DFT results

HSE06 gives Hᵢ in tetragonal BaSr₂GaO₄F (I4/mcm) a transition level above valence band (+1/-1) of 4.23 eV and a transition level below conduction band (+1/-1) of 1.50 eV.

HSE06 gives a (100)-oriented half-Heusler YAuSn surface (top layer a half-occupied layer of Au, then YSn, from the bulk band edges) an ionization energy of 3.84 eV.